Calculated properties

Formula	Symmetry	System	Theory	Remark	Result
ZrTiAg	I4mm	-2% uniaxial strain along [100]	TM	-	density of states within about 0.2 eV of the Fermi energy 0.754 states/eV per atom; Fermi-surface average of vF 3.097 10⁵ m/s; E_strain 2.767 meV atom⁻¹; uniaxial normal stress (compression negative) -2.216 GPa
Ga₂AlN₃	I4̄m2	at 5 GPa	r2SCAN	without LO-TO splitting	ω_max(Γ) 775 cm⁻¹
2H-vanadium(IV) telluride	-	-	BEEF-vdW	doubtful: the gap is so narrow that the bands may be crossed or inverted	calculated VBM–CBM gap 0.14 eV
Cs₂RbKCl₂F₂	P2/m	-	r2SCAN	-	effective mass of electrons 0.47 m_e